Calculations on a neutral S vacancy (next to 1 Hg and 3 Zn) in Hg2Zn3S2Te3 (Cm) (30-atom cell, from the pure elements) with MACE-MPA-0 (machine-learned potential) yield a ΔEf of 1.46 eV.